Calculated properties

Crystal; Space group; System; Method; Remark; Result
0.5 ML O(3-fold hollow)/Mo(110)-(2×1); -; "surface Mo atom (bonded to O and 9 Mo, and to N and F of the adsorbate; 1.0 Å below the adsorbate-free surface's top heavy atom) beside reacted NF3 (split into N (on Mo) and 3 × F (on Mo)), 0.89 nm⁻² coverage"; r²SCAN on r²SCAN+rVV10 geometries; other products may be lower; "Mo Bader charge (ground state) 1.09 e; Bader charge on core-ionised Mo, counting the hole's positive charge 0.66 e"
anatase TiO2; #141; Cu_{Ti}, charge 0, spin 3/2, about C2v symmetry, nucleus: O with 2 Ti at 1.88 to 1.96 Å and 1 Cu at 1.96 Å, 1.96 Å from the atom with the most spin, mean of 2 alike; DFT-HSE06; a lower, rearranged state exists; "isotropic hyperfine parameter a for ¹⁷O -23.8 MHz; uniaxial hyperfine constant b of the oxygen-17 nucleus (A∥ = a + 2b) -7.28 MHz; ¹⁷O NQCC -3.80 MHz; EFG asymmetry parameter η 0.27; Voronoi spin population of the atom 0.128 electrons; l = 0 projected spin population in the atom's PAW sphere 0.009 electrons"
rearranged configuration of F-bearing a-SiO2 after F-for-O substitution (4.1 O nm⁻², 2 F per O); -; reaction O(surface) + F2(g) → 2 F(surface) + 1/2 O2(g), simulation cell with a 1.45 nm² cross-section parallel to the surface; r²SCAN+rVV10; "not checked against measurements; a rebuilt layer, which a real surface needn't reach; one patch of a glass that a learned potential made"; mean reaction energy between zero coverage and this coverage -4.15 eV
Al(CH3)I2* dissociation into AlI2* and CH3* on the Al-terminated θ-CuAl2(001) surface; -; -; RPBE//rev-vdW-DF2; this method puts whole depositions too far uphill; reaction energy for separately adsorbed reactants and products 0.15 eV
BuPO3H2 adsorbed on bare W(110); -; intact molecule, surface coverage 0.67 nm^-2; rev-vdW-DF2; "the same calculation in r2SCAN+rVV10 missed its lab check; at best metastable, as a reacted form is lower in r2SCAN+rVV10"; binding energy to the surface (negative if bound) -1.70 eV
clean Ru(0001) surface; -; Sn atom (bonded to 3 Ru of the surface) of reacted SnCl4 (split into Sn (on Ru) and 4 × Cl (on Ru)), 0.99 nm⁻² coverage; RPBE ΔSCF on r²SCAN+rVV10 geometries; "not checked against measurements; other products may be lower"; shift in Sn 3d5/2 core ionisation energy (binding energy plus adsorbate-free surface work function) relative to tin attached to 4 Cl in SnCl4 gas -5.28 eV
amorphous InGaZnO4 (cooled at 270 K/ps); -; "In atom (neighbours O at 2.07, 2.09, 2.09 and 2.10 Å; nearest metal Ga at 3.17 Å; 2.27 Å from the defect) at an O vacancy (charge +1; the missing O was bonded to 2 In and 1 Ga; nearest metals Ga at 2.0 Å, In at 2.3 Å, In at 2.6 Å, Zn at 2.8 Å and In at 3.1 Å)"; HSE06 on r²SCAN geometries; "not checked against measurements; a learned potential made the glass; this method's Ga and In couplings were 30 to 70% too small in two measured radicals; the isotropic part lacks core polarization; this form is never the stable one in HSE06"; "¹¹⁵In isotropic hyperfine coupling constant 1007 MHz; smallest-magnitude principal value of the ¹¹⁵In hyperfine tensor 965 MHz; ¹¹⁵In A-tensor principal value (middle by absolute value) 967 MHz; strongest principal hyperfine coupling to the indium-115 nucleus 1089 MHz"
theta-Al2O3; -; V_{Al}, charge 0, spin 3/2, on the Al site with 4 O at a mean 1.77 Å, about C2 symmetry, nucleus: Al with 4 O at 1.75 to 1.79 Å, 3.4 Å from the atom with the most spin, mean of 2 alike; r²SCAN on HSE06 geometries; the ground state is unsure; "²⁷Al quadrupolar coupling constant -7.25 MHz; Voronoi spin population of the atom -0.003 electrons"